{"formula": "Al8SbAs7", "sg": "#216", "case": "Se_As, an ordered alloy, on the 24g site with 4 Al neighbours at a mean 2.47 Å", "xc": "hybrid DFT (HSE06)", "distance between Se and its nearest neighbor Al in the +1 charge state [angstrom]": 2.54, "selenium displacement from the lattice site in the +1 charge state [angstrom]": 0.00}